* RbInSe (rubidium indium selenide) [P21/m, no. 11]: Hartree-Fock cell volume per atom 36.8 Å³ per atom